First-principles data

Task: estimate the DFT-r2SCAN result for the recoil ejection of GaF from the surface of initially bare amorphous InGaZnO4, then modified (O replaced by 2 F: 3.4 per nm²) (kick along the outward normal to the group GaF as a whole with ligands that it shared with its neighbours, which has 2 Ga-O, 2 Ga-F and 1 F-Zn bonds to the surface and whose Ga lies 1.52 Å below the highest atom, 1.16 nm² cell at 0 K) (remark: a learned potential made the glass).
Answer: mean Bader charge on the bonded F neighbors before the kick -0.76 e, mean Bader charge on the bonded O neighbors before the kick -1.25 e and mean Bader charge on the bonded Zn neighbors before the kick 1.42 e